Calculated properties

Cu3TaTe2Se2 (Cmm2); r²SCAN; heat of formation -0.46 eV/atom
Ba2Cd3Sb4 (C222); r²SCAN; heat of formation -0.62 eV/atom
NaFe2Al6Si3 (P6/mmm); r²SCAN; heat of formation -0.19 eV/atom
Be2Al2S5 (C2); r²SCAN; heat of formation -1.21 eV/atom
LiAl7 (Fm-3m); r²SCAN; heat of formation -0.03 eV/atom
Na2InO2F (Pmmn); r²SCAN; heat of formation -2.21 eV/atom
RbBaLuF6 (P312); r²SCAN; heat of formation -3.92 eV/atom
ScNbH4 (P4/mmm); r²SCAN; heat of formation -0.51 eV/atom
YTeBr (Pmmn); r2SCAN+rVV10; heat of formation -1.87 eV/atom
KSnCl3 (P-31m); r2SCAN+rVV10; heat of formation -1.55 eV/atom
Li8AlN (P3m1); r²SCAN; heat of formation -0.31 eV/atom
Li9MgB9 (P-6m2); r²SCAN; heat of formation -0.19 eV/atom
EuTe2 (I4/mmm); r2SCAN+rVV10; heat of formation -1.33 eV/atom
CaMgZr2N4 (R3m); r²SCAN; heat of formation -1.61 eV/atom
Cs2PdP2 (Cmcm); r2SCAN+rVV10; heat of formation -0.41 eV/atom
Sn2P2S6 (Pc); r²SCAN; heat of formation -0.41 eV/atom